compound  symmetry  case  method  remark  result
HgTe₂  Pa3̄, No. 205  (511) slab  r2SCAN+rVV10  perhaps lowered by a distortion  specific surface energy 0.28 J m⁻²
CrMo₃Ti₂C₆  P3m1, No. 156  -  DFT (r2SCAN)  -  atomic volume 9.8 A^3/atom
HfGeSi  Cmcm, No. 63  -  r2SCAN+rVV10  -  atomic volume 16.9 A^3/atom
Al₂HgSiSb₄  I4̄2m, No. 121  (102) slab  DFT (r2SCAN)  -  specific surface energy 0.55 J m⁻²